Calculated properties

HgLi$_{2}$O$_{2}$ (No. 166) / DD-r2SCANH with spin-orbit coupling / excess of the least direct gap over the band gap by DD-r2SCANH: 0.50 eV
Na3Au2O4F (C2/m) / DD-r2SCANH with spin-orbit coupling / excess of the least direct gap over the band gap by DD-r2SCANH: 0.30 eV
BeCd$_{4}$Se$_{5}$ (No. 82) / DD-r2SCANH with spin-orbit coupling / excess of the least direct gap over the band gap by DD-r2SCANH: 0.00 eV
Na$_{2}$Mg(SeO$_{4}$)$_{2}$·2H$_{2}$O (No. 2) / DD-r2SCANH with spin-orbit coupling / excess of the least direct gap over the band gap by DD-r2SCANH: 0.06 eV
Rb2Al2Se3S (Cm) / DD-r2SCANH with spin-orbit coupling / excess of the least direct gap over the band gap by DD-r2SCANH: 0.00 eV
Ba$_{2}$O$_{7}$Pb$_{2}$Sr (No. 9) / DD-r2SCANH with spin-orbit coupling / excess of the least direct gap over the band gap by DD-r2SCANH: 0.00 eV
Cl$_{6}$InRb$_{2}$Sc (No. 225) / DD-r2SCANH with spin-orbit coupling / excess of the least direct gap over the band gap by DD-r2SCANH: 0.00 eV
B$_{2}$Be$_{2}$O$_{5}$ (No. 46) / DD-r2SCANH / excess of the least direct gap over the band gap by DD-r2SCANH: 0.03 eV
AlNaO$_{4}$Si (No. 29) / DD-r2SCANH / excess of the least direct gap over the band gap by DD-r2SCANH: 0.00 eV
BaF$_{4}$Mg (No. 36) / DD-r2SCANH with spin-orbit coupling / excess of the least direct gap over the band gap by DD-r2SCANH: 0.01 eV
LiLu$_{3}$O$_{5}$ (No. 5) / DD-r2SCANH with spin-orbit coupling / excess of the least direct gap over the band gap by DD-r2SCANH: 0.00 eV
AlLiS$_{2}$ (No. 155) / DD-r2SCANH / excess of the least direct gap over the band gap by DD-r2SCANH: 0.00 eV
Hg$_{3}$Lu$_{2}$O$_{8}$Sr$_{2}$ (No. 166) / DD-r2SCANH with spin-orbit coupling / excess of the least direct gap over the band gap by DD-r2SCANH: 0.15 eV
CuLu$_{3}$S$_{7}$Si (No. 173) / DD-r2SCANH with spin-orbit coupling / excess of the least direct gap over the band gap by DD-r2SCANH: 0.00 eV
BiF$_{6}$NaTl$_{2}$ (No. 225) / DD-r2SCANH with spin-orbit coupling / excess of the least direct gap over the band gap by DD-r2SCANH: 0.00 eV
BBaF$_{3}$O (No. 14) / DD-r2SCANH with spin-orbit coupling / excess of the least direct gap over the band gap by DD-r2SCANH: 0.15 eV
AuC$_{2}$NaO$_{6}$ (No. 67) / DD-r2SCANH with spin-orbit coupling / excess of the least direct gap over the band gap by DD-r2SCANH: 0.00 eV
F$_{6}$NaSb (No. 225) / DD-r2SCANH with spin-orbit coupling / excess of the least direct gap over the band gap by DD-r2SCANH: 0.00 eV
RbF·2H$_{2}$O (No. 140) / DD-r2SCANH with spin-orbit coupling / excess of the least direct gap over the band gap by DD-r2SCANH: 0.00 eV
alpha-AlCaF$_{5}$ / DD-r2SCANH / excess of the least direct gap over the band gap by DD-r2SCANH: 0.00 eV
GaO$_{2}$Tl (No. 155) / DD-r2SCANH with spin-orbit coupling / excess of the least direct gap over the band gap by DD-r2SCANH: 0.14 eV
Be$_{2}$HgO$_{3}$ (No. 65) / DD-r2SCANH with spin-orbit coupling / excess of the least direct gap over the band gap by DD-r2SCANH: 0.24 eV
Be$_{3}$Hf$_{2}$O$_{7}$ (No. 113) / DD-r2SCANH with spin-orbit coupling / excess of the least direct gap over the band gap by DD-r2SCANH: 0.00 eV
La2NbReN6 (R3) / DD-r2SCANH with spin-orbit coupling / excess of the least direct gap over the band gap by DD-r2SCANH: 0.17 eV